Computed values

pristine rhodium (111) substrate, O atom (in MoO2; bonded to Mo, and to Rh of the surface) of the adsorbed product of the step MoO2Cl* → MoO2* + Cl* (earlier: MoO2Cl2 dissociates at its bond to Cl), coverage 1.01 × 10¹⁴ cm⁻² by r2SCAN on r2SCAN+rVV10 geometries (remark: the product may have lower forms) => net Bader charge of the oxygen atom in the ground state -0.89 e, final-state Bader charge of O, including the core-hole charge -0.65 e, ΔN_Bader of the adsorbate (core-hole state minus ground state, overestimates charge transfer) 0.88
Si(100)-2×1 surface saturated with H–Si–Si–OH dimers, all oriented the same way within a row, O atom (in Cl2MoO2; bonded to Mo, and to Si of the surface) of reacted MoO2Cl2 (inserted into a surface Si-Si bond), coverage 0.85 × 10¹⁴ cm⁻² by r2SCAN on r2SCAN+rVV10 geometries (remark: other products may be lower; less sure, as electrons probably drifted into a level that the hole pulls down) => final-state Bader charge of O, including the core-hole charge -0.84 e, ΔN_Bader of the adsorbate (core-hole state minus ground state, overestimates charge transfer) 0.46
amorphous HfO2 with 6.7 OH per nm², surface O atom (bonded to 2 H and Hf; donating an H bond to O; 1.2 Å below the adsorbate-free surface's top heavy atom) beside intact adsorbed HF, coverage 0.84 per nm² by r2SCAN on r2SCAN+rVV10 geometries (remark: one small patch, and a learned potential made the glass; partly dissociated, with a bond stretched by over 18%; at best metastable, as a reacted form is lower) => net Bader charge of the oxygen atom in the ground state -1.36 e, final-state Bader charge of O, including the core-hole charge -0.81 e
HfZrO4 (Pc), Al on Hf's site next to Al on Hf's site, polar orthorhombic phase, Hf and Zr in alternate (001) planes, charge -2, atom: O with 1 Al at 1.85 Å and 2 Zr at 2.01 to 2.15 Å, 1.9 Å from the defect by r2SCAN => net Bader charge on O in the ground state -1.38 e, Bader charge difference Δq of O (defective minus pristine crystal) -0.04 e
SiO2(101) (α-cristobalite, single SiOH: 4.9 nm⁻²), O atom (in BCl3HHfO2; bonded to B and Hf; accepting an H bond from O) of the adsorbed product of the step B-O-H* + HfCl4 → B-O-HfCl3* + HCl (earlier: BCl3 binds at O-H and loses Cl as HCl, then H2O replaces the grafted group's Cl with OH, releasing HCl (twice)), coverage 0.61 × 10¹⁴ cm⁻² by r2SCAN on r2SCAN+rVV10 geometries (remark: the product may have lower forms) => net Bader charge of the oxygen atom in the ground state -1.44 e, final-state Bader charge of O, including the core-hole charge -0.83 e, ΔN_Bader of the adsorbate (core-hole state minus ground state, overestimates charge transfer) 0.14
pristine tungsten (110) substrate, O atom (in C5MoO5; bonded to C, and to W of the surface; one of 2 alike) of reacted Mo(CO)6 (split into C5MoO5 (on W) and CO (on W)), coverage 0.88 × 10¹⁴ cm⁻² by r2SCAN on r2SCAN+rVV10 geometries (remark: other products may be lower) => net Bader charge of the oxygen atom in the ground state -1.11 e, final-state Bader charge of O, including the core-hole charge -0.74 e, ΔN_Bader of the adsorbate (core-hole state minus ground state, overestimates charge transfer) 0.87
amorphous Al2O3 with a surface OH density of 7.2 nm⁻², surface O atom (bonded to H and 2 Al; donating an H bond to O; 2.5 Å below the adsorbate-free surface's top heavy atom) beside intact adsorbed InMe3, coverage 0.90 × 10¹⁴ cm⁻² by r2SCAN on r2SCAN+rVV10 geometries (remark: one small patch, and a learned potential made the glass; the surface is metastable, as it has a lower form; at best metastable, as a reacted form is lower; a bond of the surface opens) => net Bader charge of the oxygen atom in the ground state -1.58 e, final-state Bader charge of O, including the core-hole charge -0.92 e
bixbyite In2O3 (Ia-3), Zn on In's site next to interstitial H, charge 0, on the In site with 6 O at 2.13 to 2.23 Å by r2SCAN => O Bader charge (one atom, 1.5 Å from the defect center) -1.35 e, O Bader charge (one atom, 1.6 Å from the defect center) -1.31 e, mean Bader charge on 3 O atoms at 2.6 Å from the defect centre -1.28 e, O Bader charge (one atom, 2.8 Å from the defect center) -1.29 e, mean Bader charge on 4 In atoms at 3.3 Å from the defect centre 1.94 e, In Bader charge (one atom, 3.4 Å from the defect center) 1.93 e
zinc oxide, S–vacancy defect pair (SO–VZn), charge 0, atom: O with 1 S at 1.76 Å and 3 Zn at 2.07 to 2.18 Å, 1.7 Å from the defect by r2SCAN => net Bader charge on O in the ground state -1.12 e, Bader charge difference Δq of O (defective minus pristine crystal) 0.15 e
Ru(0001) slab with an ordered (2×2) overlayer of O adatoms in threefold hcp positions (¼ monolayer), O atom (bonded to H and C, and to Ru of the surface; donating an H bond to O) of intact adsorbed MeOH, coverage 0.99 × 10¹⁴ cm⁻² by r2SCAN on r2SCAN+rVV10 geometries => net Bader charge of the oxygen atom in the ground state -1.19 e, final-state Bader charge of O, including the core-hole charge -0.79 e, ΔN_Bader of the adsorbate (core-hole state minus ground state, overestimates charge transfer) 0.32
gaseous diethoxy(methyl)silane (SiHMe(OEt)2), O atom (bonded to C and Si; one of 2 alike), gas phase, single molecule by r2SCAN on r2SCAN+rVV10 geometries => net Bader charge of the oxygen atom in the ground state -1.39 e, final-state Bader charge of O, including the core-hole charge -0.78 e
m-zirconia, Zr-site Cu (CuZr), net charge -3 e by r2SCAN => O Bader charge (one atom, 1.9 Å from the defect center) -1.25 e, O QTAIM charge (single atom, 2.0 Å from the defect centre, lower-valued of 2 site types there) -1.32 e, Bader charge of one O atom 2.0 Å from the defect center (higher value of the 2 types at that distance) -1.26 e, O Bader charge (one atom, 2.5 Å from the defect center) -1.33 e, O QTAIM charge (single atom, 2.9 Å from the defect centre, lower-valued of 2 site types there) -1.30 e, Bader charge of one O atom 2.9 Å from the defect center (higher value of the 2 types at that distance) -1.24 e
amorphous InGaZnO4 with a surface OH density of 6.9 nm⁻², surface O atom (bonded to Ga and In; accepting an H bond from N; 0.4 Å below the adsorbate-free surface's top heavy atom) beside reacted Ta(NMe2)5 (turned into C10H31N5Ta (with H from the slab, on Ga and O)), coverage 0.86 × 10¹⁴ cm⁻² by r2SCAN on r2SCAN+rVV10 geometries (remark: one small patch, and a learned potential made the glass; the surface is metastable, as it has a lower form; other products may be lower) => net Bader charge of the oxygen atom in the ground state -1.23 e, final-state Bader charge of O, including the core-hole charge -0.76 e
gallium nitride, As–O defect pair (AsN–ON), charge +1, atom: O with 4 Ga at 2.00 to 2.03 Å, part of the defect by r2SCAN => net Bader charge on O in the ground state -1.32 e
distorted, bare (100) slab of cubic TaN, O atom (bonded to H and C, and to Ta of the surface) of intact adsorbed HCOOH, coverage 0.65 × 10¹⁴ cm⁻² by r2SCAN on r2SCAN+rVV10 geometries (remark: the thin slab distorts; the surface is metastable, as it has a lower form; at best metastable, as a reacted form is lower) => net Bader charge of the oxygen atom in the ground state -1.17 e, final-state Bader charge of O, including the core-hole charge -0.85 e, ΔN_Bader of the adsorbate (core-hole state minus ground state, overestimates charge transfer) 0.59
aluminum nitride, Ge–O defect pair (GeAl–ON), charge 0, atom: O with 3 Al at 1.79 to 1.81 Å, part of the defect by r2SCAN => net Bader charge on O in the ground state -1.73 e
beta-Ga2O3 (C2/m), Al on Ga's site next to interstitial H, charge +1, on the Ga site with 6 O at 1.94 to 2.08 Å by r2SCAN => mean Bader charge on 2 O atoms at 1.5 Å from the defect centre -1.40 e, O Bader charge (one atom, 2.0 Å from the defect center) -1.38 e, O Bader charge (one atom, 2.2 Å from the defect center) -1.31 e, Ga Bader charge (one atom, 2.5 Å from the defect center) 1.91 e, mean Bader charge on 2 Ga atoms at 2.6 Å from the defect centre 1.90 e, O Bader charge (one atom, 2.8 Å from the defect center) -1.39 e
Ge(100)-2×1 surface saturated with H–Ge–Ge–OH dimers, all oriented the same way within a row, surface O atom (bonded to Ge, and to Si of the adsorbate; level with the adsorbate-free surface's top heavy atom) beside the adsorbed product of the step O-H* + SiH3(NiPr2) → O-SiH3* + HNiPr2, coverage 0.78 × 10¹⁴ cm⁻² by r2SCAN on r2SCAN+rVV10 geometries (remark: the product may have lower forms) => net Bader charge of the oxygen atom in the ground state -1.45 e, final-state Bader charge of O, including the core-hole charge -0.86 e
pristine copper (111) substrate, O atom (bonded to C; O-C 1.15 Å) of intact adsorbed tricarbonyl(1,3-cyclohexadiene)ruthenium, coverage 1.14 × 10¹⁴ cm⁻² by r2SCAN on r2SCAN+rVV10 geometries (remark: at best metastable, as a reacted form is lower) => net Bader charge of the oxygen atom in the ground state -1.16 e, final-state Bader charge of O, including the core-hole charge -0.73 e, ΔN_Bader of the adsorbate (core-hole state minus ground state, overestimates charge transfer) 0.83
hexagonal lanthanum oxide (P-3m1), H–O defect pair (H_i–O_i), charge -1, on the O site with 6 La at 2.73 Å, atom: O with 1 H at 1.19 Å, 3 La at 2.28 to 2.36 Å and 2 O at 2.33 to 2.55 Å, part of the defect by r2SCAN => net Bader charge on O in the ground state -1.37 e